hybrid DFT (HSE06) gives KNa$_{2}$Se$_{4}$V in I-42m an a of 7.471 Å, a c of 8.565 Å, a density of 3.140 g/cc and a mean distance to the closest neighbouring atom of 2.582 Å.
DFT (r2SCAN) gives Ga$_{2}$Ni$_{12}$TaV in I4/mmm a volume of 11 Å³/atom.
DFT (r2SCAN) gives H$_{8}$SnSr$_{2}$ in C2/m ((001) biaxial strain, ε = -2%) a strain energy of 2.846 meV atom⁻¹ and an average in-plane stress (tensile positive) of -1.409 GPa.
PBE0 gives As$_{2}$MnO$_{6}$ in P-31m (magnetic ordering: UUD) a magnetization M of 0.2 μ_B/atom.
hybrid DFT (HSE06) gives HLaS in P-6m2 (under 3 GPa pressure) a change in cell volume of -3.323 %.
PET-MAD-S 1.6+D3(BJ) (machine-learned potential) predicts that Hg3Zn3Se4Te2 in Cm (+1.6% biaxial strain in the (100) plane, other dimensions held) has a strain energy of 4.637 meV atom⁻¹ and an average in-plane stress (tensile positive) of 1.650 GPa.
PET-OMat-S (machine-learned potential) gives C$_{5}$Si$_{4}$Ti in R3m an E$_{f}$ of -0.2 eV per atom.
DFT-LDA gives MnNiPtRh in Pmmm a magnetization M of 0.9 μ_B/atom.
PET-OMat-S (machine-learned potential) predicts that AgCo$_{4}$Pd in P4/mmm has a bulk elastic modulus of 149 GPa.
hybrid DFT (HSE06) gives Al$_{4}$SSeSi$_{2}$ in C2 an a of 7.945 Å, a unit cell dimension b of 11.38 Å, a c of 5.618 Å, a density of 2.543 g/cc and a mean distance to the closest neighbouring atom of 2.423 Å.
Experiment gives unstrained C (diamond, Fd-3m) an electron mass of 0.386 m_e (single crystal, conductivity, time-resolved cyclotron resonance). vdW-DF2 gives C in C2/m (+1% [100] uniaxial strain) an electron effective mass m* of 0.48 m₀.
GW (G0W0@PBEsol) gives Al$_{3}$As$_{4}$Ga$_{2}$P in Imm2 a computed VBM–CBM gap of 1.9 eV.
DFT (r2SCAN) gives RuTa$_{6}$W$_{5}$ in Immm an a of 4.555 Å, a unit cell dimension b of 6.441 Å, a c of 13.63 Å, a density of 17.49 g/cc and a mean distance to the closest neighbouring atom of 2.780 Å.
PET-OMat-S (machine-learned potential) predicts that the lithium lutetium manganese selenide Li2LuMnSe4 in P2/m, No. 10 has a lowest zone-center optical phonon frequency (negative if imaginary) of -34.77 cm-1.
rev-vdW-DF2 gives BaSb$_{2}$Zn in P4/nmm a volume of 31 Å³/atom.
HSEsol gives SSe$_{7}$TiZr$_{3}$ in P3m1 (+3.6% (0001) biaxial strain, out-of-plane dimension fixed) a computed VBM–CBM gap of 0.9 eV.